Calculated properties

| Formula | Space group | experiment | Method | Result |
|---|---|---|---|---|
| Ca<sub>2</sub>PtAg | Fm-3m, cubic | - | r2SCAN+rVV10 | density 7.19 g/cm³; energy above competing phases 30 meV/atom; cohesive energy 4.04 eV/atom; states at Fermi level 0.53 per eV per atom |
| Ba<sub>4</sub>Ni<sub>3</sub>O<sub>9</sub> | P321, trigonal | - | r2SCAN+U | density 6.35 g/cm³; energy above competing phases -6 meV/atom |
| CsSnAs | P63mc | - | r2SCAN | density 5.00 g/cm³; energy above competing phases 18 meV/atom; cohesive energy 2.75 eV/atom |
| SrLaNbVO<sub>6</sub> | Pc, monoclinic | - | r2SCAN+U | density 6.05 g/cm³; energy above competing phases -17 meV/atom |
| PbYMn2Te8 | Pmma | - | r2SCAN+rVV10 | density 6.23 g/cm³; energy above competing phases 80 meV/atom; cohesive energy 3.43 eV/atom; states at Fermi level 0.44 per eV per atom |
| bismuth oxysulfide (Bi<sub>2</sub>O<sub>2</sub>S) | Pnnm, orthorhombic | - | r2SCAN | density 8.87 g/cm³; energy above competing phases -29 meV/atom; cohesive energy 3.68 eV/atom |
| Ba3Be4Si4B4O21 | Pmn21 | - | r2SCAN | density 4.10 g/cm³; cohesive energy 6.47 eV/atom |
| NiPd3O4 | Pmna | - | r2SCAN+U | density 7.59 g/cm³; energy above competing phases 39 meV/atom |
| TlBaAlTa<sub>2</sub>Si<sub>2</sub>O<sub>12</sub> | P2<sub>1</sub>2<sub>1</sub>2<sub>1</sub>, orthorhombic | - | r2SCAN | density 6.12 g/cm³; energy above competing phases 50 meV/atom; cohesive energy 6.53 eV/atom |
| Li2MgSe2 | P-3m1 | - | r2SCAN+rVV10 | density 3.52 g/cm³; energy above competing phases 20 meV/atom; cohesive energy 3.51 eV/atom |
| LiNb<sub>2</sub>Zn | P4/nmm, tetragonal | - | PBEsol | density 6.47 g/cm³; energy above competing phases 112 meV/atom; states at Fermi level 0.76 per eV per atom |
| ZrNb<sub>2</sub> | P4/nmm, tetragonal | - | r2SCAN+D4 | density 7.83 g/cm³; energy above competing phases 60 meV/atom; states at Fermi level 1.46 per eV per atom |
| beryllium arsenide (Be<sub>3</sub>As<sub>2</sub>) | P-1, triclinic | - | r2SCAN | density 3.95 g/cm³; energy above competing phases 35 meV/atom; cohesive energy 3.58 eV/atom |
| Cs<sub>2</sub>PdP<sub>2</sub> | Cmcm, orthorhombic | - | r2SCAN+rVV10 | density 4.63 g/cm³; energy above competing phases -93 meV/atom; cohesive energy 3.29 eV/atom |
| SrCa<sub>2</sub>O<sub>3</sub> | P-3m1, trigonal | - | r2SCAN | density 4.02 g/cm³; energy above competing phases 25 meV/atom; cohesive energy 5.53 eV/atom |
| NbMoO4 | P21212 | - | r2SCAN+U | density 5.92 g/cm³; energy above competing phases 43 meV/atom |
| Cu<sub>4</sub>In<sub>2</sub>Sn | Cmcm, orthorhombic | - | r2SCAN | density 8.42 g/cm³; energy above competing phases 17 meV/atom; cohesive energy 3.39 eV/atom; states at Fermi level 0.27 per eV per atom |
| Bi<sub>2</sub>SeS<sub>2</sub> | R-3m, rhombohedral | - | r2SCAN | density 6.57 g/cm³; energy above competing phases 38 meV/atom; cohesive energy 2.99 eV/atom |
| Cs2AgAl3Te6 | C2/c | - | r2SCAN | density 4.52 g/cm³; energy above competing phases 0 meV/atom; cohesive energy 3.22 eV/atom |
| Ba<sub>4</sub>La<sub>4</sub>AlTi<sub>7</sub>O<sub>21</sub>N<sub>3</sub> | P1, triclinic | - | r2SCAN | density 6.16 g/cm³; energy above competing phases 17 meV/atom; cohesive energy 6.61 eV/atom |
| ordered Na<sub>0.25</sub>Li<sub>2.75</sub>P | R-3m, rhombohedral | - | r2SCAN+rVV10 | density 1.72 g/cm³; energy above competing phases 34 meV/atom; cohesive energy 2.80 eV/atom |
| 6H-gallium nitride | - | GaN (hexagonal, P63mc): density 6.1 g/cm³ (293 K); GaN (wurtzite, P63mc): cohesive energy 203 kcal/mol | r2SCAN | density 6.11 g/cm³; energy above competing phases -641 meV/atom; cohesive energy 4.46 eV/atom |
| Ba<sub>3</sub>Tb<sub>4</sub>O<sub>9</sub> | P2<sub>1</sub>, monoclinic | - | r2SCAN | density 7.15 g/cm³; energy above competing phases 26 meV/atom |
| SbTe | P-3m1, trigonal | - | rev-vdW-DF2 | density 6.38 g/cm³; energy above competing phases 239 meV/atom; states at Fermi level 0.63 per eV per atom |